[MS-PBEl] IrMgSn2 (Cmcm, No. 63), +1.5% [001] uniaxial strain: density of states within about 0.2 eV of the Fermi level = 0.277 states/eV per atom
[GGA-PBEsol] SrSnTeO6 (P312): bulk modulus = 95 GPa
[MACE-MPA-0 (machine-learned potential)] Hf4MoCN4 (I4mm): shear modulus (Hill average) = 140.9 GPa, Young's modulus (Hill average) = 364.6 GPa, elastic constant C11 = 492.6 GPa, elastic constant C12 = 212.1 GPa, elastic constant C13 = 175.3 GPa, elastic constant C33 = 537.3 GPa
[HSE] Mo5V (Cmmm, No. 65): volume = 15.0 Å³/atom
[DFT-LDA] Li7Nb (Fm-3m, No. 225) (remark: doubtful: a missing or small moment may come from starting with too little spin, or none): density of states within about 0.2 eV of the Fermi level = 1.610 states/eV per atom
[DFT-LDA] B3InN3Sb (P3m1, No. 156): density of states within about 0.2 eV of the Fermi level = 0.092 states/eV per atom
[GGA-PBEsol] Sb4U3 (I-43d, No. 220), under biaxial strain of +0.8% in the (111) plane: net magnetic moment = 0.86 μB/atom; vs experiment: unstrained Sb4U3 (Th3P4 type, I-43d): saturation moment per atom = 0.669 μB
[MACE-MPA-0 (machine-learned potential)] Hg8SeTe7 (Fmm2, No. 42): bulk modulus = 37 GPa
[HSE] Mn4NiPd3 (I4/mmm, No. 139): calculated band gap = 0.00 eV
[r2SCAN+D3(BJ)] Sb2Te3 (P-3m1), +3% uniaxial strain along [1-100]: energy relative to the unstrained cell = 5.155 meV/atom, uniaxial stress, positive in tension = 1.673 GPa
[GGA-PBEsol] Cd7Se3Te4 (R3m), +1.2% shear strain between [1-100] and [0001]: energy relative to the unstrained cell = 0.177 meV/atom, shear stress = 0.150 GPa
[HSE] C4MoSiW2 (P3m1, No. 156), under biaxial strain of -3% in the (0001) plane: density of states within about 0.4 eV of the Fermi level = 0.360 states/eV per atom